Computed values

formula	symmetry	system	method	remark	calculated bandgap energy [eV]
SnCdO2	Cm	-	rev-vdW-DF2	-	0.00
ilmenite-type manganese metastannate	No. 148	[112̄0]–[0001] shear strain: +2.25%	WC	not the ground state	0.00